Computed values

DFT (r2SCAN) predicts that the (01-12) surface of ScTi2N3 (P-3m1) has a work function φ of 2.48 eV.
DFT (r2SCAN) predicts that the (10-1) surface of Sc3PtGe3 (C2/m) has a work function φ of 3.55 eV.
DFT (r2SCAN) predicts that the (01-11) surface of Pt2In3 (P-3m1) has a work function φ of 4.21 eV.
r²SCAN+rVV10 predicts that the (102) surface of Gd2IrHg (P4/mmm) has a work function φ of 3.28 eV.
DFT (r2SCAN) gives the (10-12) surface of NiAs-type TiSb a work function φ of 4.12 eV.
DFT (r2SCAN) predicts that the (121) surface of FeIr4 (I4/m) has a work function φ of 5.29 eV.
DFT (r2SCAN) gives the (10-12) surface of Mn3Pt (P63/mmc) a work function φ of 3.93 eV.
DFT (r2SCAN) predicts that the (001) surface of Nb4V2Si5 (Ibam) has a work function φ of 3.85 eV.
DFT (r2SCAN) gives the (331) surface of Heusler Fe2VSi a work function φ of 4.08 eV.
DFT (r2SCAN) predicts that the (110) surface of Fe5Sn7 (I4mm) has a work function φ of 4.33 eV.
DFT (r2SCAN) gives the (1-10) surface of MnGa2 (P-1) a work function φ of 4.17 eV.
DFT (r2SCAN) predicts that the (110) surface of ScAu2 (I4/mmm) has a work function φ of 4.25 eV.
DFT (r2SCAN) predicts that the (331) surface of FeCo (Fd-3m) has a work function φ of 4.45 eV.
DFT (r2SCAN) gives the (114) surface of Fe13Ge2 (C2/m) a work function φ of 4.70 eV.
DFT (r2SCAN) predicts that the (010) surface of Y2Co3Al9 (Cmcm) (nonmagnetic calculation) has a work function φ of 3.35 eV.
DFT (r2SCAN) gives the (010) surface of HfPdAl (Amm2) a work function φ of 4.33 eV.